We ran r2SCAN+rVV10 on Sr<sub>5</sub>YSe<sub>6</sub> (1 3 1) (No. 12) (Se-terminated, with Sr<sub>5</sub>YSe<sub>4</sub> beneath) and found that its average surface stress (f<sub>xx</sub> + f<sub>yy</sub>)/2 (positive in tension) is 0.8 N/m.
When AgTe<sub>3</sub> (2 1 1) (No. 229) (terminated by a half layer of Te, with AgTe beneath) is calculated with r2SCAN+rVV10, the average surface stress (f<sub>xx</sub> + f<sub>yy</sub>)/2 (positive in tension) is 0.5 N/m.
When C14 NbCo<sub>2</sub> (10-10) (No. 194) (Nb<sub>2</sub>Co-terminated, with 2 Co beneath) is calculated with DFT (r2SCAN), the average surface stress (f<sub>xx</sub> + f<sub>yy</sub>)/2 (positive in tension) is 2.6 N/m.
When the (121) surface of YbAu4 (I4/m) (ending in YbAu4 over YbAu4) is calculated with DFT (r2SCAN), the average surface stress (f<sub>xx</sub> + f<sub>yy</sub>)/2 (positive in tension) is 1.9 N/m.
We ran DFT (r2SCAN) on ThCr2Si2-type PrNi<sub>2</sub>As<sub>2</sub> (1 0 3) (Ni-terminated, with As beneath) and found that its average surface stress (f<sub>xx</sub> + f<sub>yy</sub>)/2 (positive in tension) is 1.2 N/m.
When the (101) surface of L10 MnGa (P4/mmm) (ending in MnGa over MnGa) is calculated with DFT (r2SCAN), the average surface stress (f<sub>xx</sub> + f<sub>yy</sub>)/2 (positive in tension) is 1.4 N/m.
We ran DFT (r2SCAN) on SrAu<sub>2</sub>InAl (1 0 0) (No. 129) (SrAu<sub>2</sub>InAl-terminated, with SrAu<sub>2</sub>InAl beneath) and found that its average surface stress (f<sub>xx</sub> + f<sub>yy</sub>)/2 (positive in tension) is 0.9 N/m.
We ran DFT (r2SCAN) on AgPSe (1 0 0) (No. 62) (Se-terminated, with Ag beneath) and found that its average surface stress (f<sub>xx</sub> + f<sub>yy</sub>)/2 (positive in tension) is 0.3 N/m.
We ran DFT (r2SCAN) on Ni<sub>5</sub>InP (1 0 1) (No. 123) (terminated by a half layer of Ni, with Ni and Ni beneath) and found that its average surface stress (f<sub>xx</sub> + f<sub>yy</sub>)/2 (positive in tension) is 0.3 N/m.
When the (010) surface of In2CrTiF8 (P-1) (ending in half a plane of In over 2 F) is calculated with r2SCAN+U+rVV10, the average surface stress (f<sub>xx</sub> + f<sub>yy</sub>)/2 (positive in tension) is 0.4 N/m.
When the (001) surface of Dy4B4O11F2 (C2/c) (ending in B over O and O) is calculated with DFT (r2SCAN) (remark: 4f levels left out), the average surface stress (f<sub>xx</sub> + f<sub>yy</sub>)/2 (positive in tension) is 1.9 N/m.
When AgAlTeSe (0 1 0) (No. 9) (AgTe-terminated, with AlSe beneath) is calculated with r2SCAN+rVV10, the average surface stress (f<sub>xx</sub> + f<sub>yy</sub>)/2 (positive in tension) is 0.8 N/m.
We ran DFT (r2SCAN) on HfRhCuSn (1 0 0) (No. 216) (terminated by a half layer of RhCu, with HfSn beneath) and found that its average surface stress (f<sub>xx</sub> + f<sub>yy</sub>)/2 (positive in tension) is 1.8 N/m.
We ran DFT (r2SCAN) on Ti<sub>3</sub>CN<sub>2</sub> (0 1 0) (No. 71) (Ti<sub>3</sub>CN<sub>2</sub>-terminated, with Ti<sub>3</sub>CN<sub>2</sub> beneath) and found that its average surface stress (f<sub>xx</sub> + f<sub>yy</sub>)/2 (positive in tension) is 4.0 N/m.
When CuAlCOCl<sub>4</sub> (0 0 1) (No. 2) (terminated by 2 Cl, with CuAlCO beneath) is calculated with r2SCAN+rVV10, the average surface stress (f<sub>xx</sub> + f<sub>yy</sub>)/2 (positive in tension) is 0.0 N/m.
We ran DFT (r2SCAN) on the (20-1) surface of NaGe6As6 (C2/m) (ending in As over Ge) and found that its average surface stress (f<sub>xx</sub> + f<sub>yy</sub>)/2 (positive in tension) is 0.5 N/m.